InKO<sub>2</sub> (space group P6<sub>3</sub>/mmc, no. 194), (11-20) in-plane biaxial strain of +1% by N12 -> low-frequency dielectric constant 10.7
Ag<sub>2</sub>Cl<sub>6</sub>InK (space group R-3, no. 148) by r²SCAN -> softest optical mode frequency at q = 0 (negative if unstable) 34.12 cm-1, average electronic part of the relative permittivity 2.842, long-wavelength refractive index n<sub>∞</sub> averaged over polarisation directions 1.686
AlGaSe<sub>3</sub> (space group Cmc2<sub>1</sub>, no. 36) by LDA -> electron effective mass m* 0.35 m_e
FeNi2Ge (space group Fm-3m) by PBEsol+SOC -> DOS near E<sub>F</sub> (about ±0.2 eV) 0.866 states/eV per atom, maximum local spin moment 2.748 Bohr magnetons, largest absolute orbital contribution to an atom's magnetic moment 0.054 Bohr magnetons
O<sub>2</sub>SnV (space group R-3m, no. 166) by PBEsol -> total magnetic moment per atom 0.47 μ_B/atom
Bi<sub>2</sub>InSbTe<sub>6</sub> (space group Cm, no. 8) by HSE06+D3(BJ) (remark: doubtful: it includes the strain energy of another functional's geometry) -> formation energy per atom -0.22 eV per atom
tetragonal NaLiHgSiSe4 (space group I-4, tetragonal) by r²SCAN -> low-frequency dielectric constant 11.5
chalcopyrite magnesium silicon nitride, uniaxial strain ∥ [110]: +4.5% by r²SCAN -> cell parameter a 4.707 Å, lattice parameter c 7.681 Å, density ρ 3.140 g/cc, average nearest-neighbor distance 1.839 Å, minimum distance from Si to its nearest neighbors 1.749 Å, longest Si–X distance (X = first-shell neighbor) 1.757 Å; vs experiment: unstrained MgSiN2 (Pna21): density = 3140 kg/m³, or 3.14 g/cm³ (ceramic, 300 K)